{"formula": "amorphous SiO2 with 4.1 Si-CH3 per nm²", "case": "band of the antisymmetric Si-C stretch of CH3 bonded to Si (mixed with the rock of CH3 bonded to Si; motion of the slab's own bonds; one mode per cell), 1.5 nm² cell", "xc": "rev-vdW-DF2", "remark": "such values missed their lab check in r2SCAN+rVV10; one small patch, and a learned potential made the glass", "harmonic frequency [1/cm]": 796}